DFT results

| compound | symmetry | functional | lowest photon energy with direct absorption coefficient α_dir ≥ 1 μm⁻¹ [eV] | calculated absorption edge offset above Eg [eV] | lowest photon energy with direct absorption coefficient α_dir ≥ 10 μm⁻¹ [eV] | optical absorption coefficient for vertical transitions at a wavelength of 589 nm [per μm] | photovoltaic efficiency limit of a 0.5 μm film from direct optical transitions [%] |
|---|---|---|---|---|---|---|---|
| K₃AtBr₂ | No. 164 | r2SCAN shifted to the HSE06 gap + SOC | 3.48 | 0.28 | 5.13 | 0.00 | 1.6 |
| CuMoO₄ | No. 14 | r2SCAN shifted to the HSE06 gap | 3.84 | 0.07 | 3.99 | 0.00 | 0.2 |
| K₂MnSi₄O₁₀ | No. 2 | r2SCAN+U shifted to the HSE06 gap | 5.63 | 1.48 | 8.02 | 0.00 | 0.0 |
| MgNiP4O12 | C2/c | r2SCAN+U shifted to the HSE06 gap | 6.11 | 0.01 | 9.26 | 0.00 | 0.0 |
| Na2Ga2GeO6 | C2/m | r2SCAN shifted to the HSE06 gap | 5.64 | 0.49 | 6.14 | 0.00 | 0.0 |
| C₁₂H₁₂N₄ | No. 14 | r2SCAN+rVV10 shifted to the HSE06 gap | 3.84 | 0.09 | 4.61 | 0.00 | 0.2 |
| C₁₂H₁₀Li₂O₆ | No. 15 | r2SCAN+rVV10 shifted to the HSE06 gap | 3.14 | 0.00 | 3.53 | 0.00 | 3.0 |
| C7H7NO | P21/c | r2SCAN+rVV10 shifted to the HSE06 gap | 4.03 | 0.17 | 4.52 | 0.00 | 0.0 |
| Sr₃SeO₆ | No. 148 | r2SCAN shifted to the HSE06 gap | 5.22 | 0.46 | 5.93 | 0.00 | 0.0 |
| C₁₂H₁₄O₂ | No. 2 | r2SCAN+rVV10 shifted to the HSE06 gap | 5.70 | 0.02 | 6.43 | 0.00 | 0.0 |
| K2Mg(CO3)2 | R-3m | r2SCAN shifted to the HSE06 gap | 7.61 | 1.43 | 8.40 | 0.00 | 0.0 |
| NaGeCl₃ | No. 14 | r2SCAN+rVV10 shifted to the HSE06 gap | 4.40 | 0.10 | 4.42 | 0.00 | 0.0 |
| C₆H₇NO₅ | No. 2 | r2SCAN+rVV10 shifted to the HSE06 gap | 4.29 | 0.07 | 4.37 | 0.00 | 0.0 |
| Tl₃Mn₂SnCl₉ | No. 164 | r2SCAN+U+rVV10 shifted to the HSE06 gap | 3.80 | 0.23 | 3.96 | 0.00 | 0.3 |
| Tl2MnF5·H2O | Cmcm | r2SCAN+U+rVV10 shifted to the HSE06 gap | 3.93 | 0.55 | 5.99 | 0.00 | 0.2 |
| C₁₈H₁₆CdN₁₄O₂ | No. 2 | r2SCAN+rVV10 shifted to the HSE06 gap | 4.04 | 0.06 | 4.17 | 0.00 | 0.0 |